{"formula": "tetragonal Tl2HgSnSe4", "sg": "I-42m", "case": "(110) surface", "xc": "r2SCAN+rVV10", "remark": "about 1.0 eV more on a face of like energy", "semilocal electron affinity [eV]": 3.59, "semilocal ionisation energy [eV]": 4.40}
{"formula": "tetragonal YTaPt6", "sg": "P4/mmm", "case": "B_i center", "xc": "r2SCAN", "binding energy of one added B atom [eV]": -1.41, "volume that one added B atom takes up [Å³]": 13.9, "change of the cell's net moment with one B atom added [μB]": 0.00}
{"formula": "triclinic YSc7Cr8Te8O48", "sg": "P-1", "xc": "r2SCAN+U", "volume [Å³/atom]": 11.3}
{"formula": "cubic V3Te", "sg": "Pm-3n", "xc": "r2SCAN", "shear modulus [GPa]": 107, "Young's modulus [GPa]": 270}
{"formula": "monoclinic ordered MgGa2SiAs3.875P0.125", "sg": "Cm", "case": "(22-3) surface", "xc": "r2SCAN", "surface energy [J/m2]": 0.73}
{"formula": "orthorhombic K2HgTe2", "sg": "Ibam", "xc": "r2SCAN+rVV10", "net magnetic moment [μB/atom]": 0.00}
{"formula": "monoclinic Sc4N", "sg": "C2/c", "case": "(24-1) surface", "xc": "r2SCAN+rVV10", "surface energy [J/m2]": 1.34}
{"formula": "orthorhombic ZnBe2Te3", "sg": "Imm2", "xc": "derived from a search for surface states (r2SCAN)", "remark": "may differ on a face or cut of like energy", "share of the crystal's semilocal gap that the face keeps [%]": 88}